Computed values

Compound & System & Theory & Remark & Closest bonding distance of adsorbate P to surface Rh [Å] \\
\hline
PH3(ads) on clean Rh(111) & associative (non-dissociative) adsorption at 1.01 nm⁻² & rev-vdW-DF2 & at best metastable, as a reacted form is lower in r2SCAN+rVV10 & 2.22 \\